DFT-r2SCAN gives InTi3N5 (space group P63/mmc) a net moment of 0.00 μB per atom.
r2SCAN+U+rVV10 gives K2NaScAl2V8Si14O46 (space group P1, No. 1) (remark: the magnetic order is undecided) a net moment of 0.05 μB per atom.
DFT-r2SCAN predicts that Y2NbPd9 (space group P4/mmm, No. 123) has a net moment of 0.00 μB per atom.
r2SCAN+rVV10 gives Fe4SnSe3S2 (space group P4/nmm, No. 129) a net moment of 0.00 μB per atom.
r2SCAN+rVV10 predicts that In3AlBi4 (space group I-42m, No. 121) has a net moment of 0.00 μB per atom.
DFT-r2SCAN predicts that RbLiSe (space group P4/nmm) has a net moment of 0.00 μB per atom.
DFT-r2SCAN predicts that Ba4LaNi3O12 (space group R-3m, No. 166) has a net moment of 0.05 μB per atom.
r2SCAN+rVV10 gives MnFeSnSe3 (space group P21/m) a net moment of 0.00 μB per atom.
DFT-r2SCAN predicts that NdZr3Ta2 (space group C2/m, No. 12) (remark: 4f moments left out) has a net moment of 0.00 μB per atom.
r2SCAN+rVV10 predicts that Hf3P4 (space group C2/m) has a net moment of 0.00 μB per atom.
DFT-r2SCAN predicts that Sr4HfSiO8 (space group Cmmm, No. 65) has a net moment of 0.00 μB per atom.
r2SCAN+rVV10 gives Sn2SiO6 (space group P21212, No. 18) a net moment of 0.00 μB per atom.